DFT results

compound & symmetry & method & result \\
\hline
Sn$_{2}$(BF$_{4}$)F$_{3}$ & #62 & r2SCAN+rVV10 shifted to the HSE06 gap & long-wavelength refractive index 1.66; high-frequency relative permittivity 2.74; refractive index at 589 nm 1.69; long-wavelength birefringence 0.016; Δn(589 nm) 0.019; Abbe no. 29 \\
Mg$_{9}$Si$_{5}$ & #148 & r2SCAN shifted to the HSE06 gap & long-wavelength refractive index 4.95; high-frequency relative permittivity 24.5; refractive index at 589 nm 5.70; long-wavelength birefringence 0.067; Δn(589 nm) 1.155; energy at which direct absorption first reaches 1 per micrometre 0.85 eV \\
Cs$_{2}$ScI$_{5}$ & #107 & r2SCAN+rVV10 shifted to the HSE06 gap & long-wavelength refractive index 1.87; high-frequency relative permittivity 3.51; refractive index at 589 nm 1.95; long-wavelength birefringence 0.024; Δn(589 nm) 0.025; Abbe no. 16 \\
Cs$_{6}$CdS$_{4}$ & #186 & r2SCAN+rVV10 shifted to the HSE06 gap & long-wavelength refractive index 1.97; high-frequency relative permittivity 3.87; refractive index at 589 nm 2.06; long-wavelength birefringence 0.003; Δn(589 nm) 0.006; Abbe no. 12 \\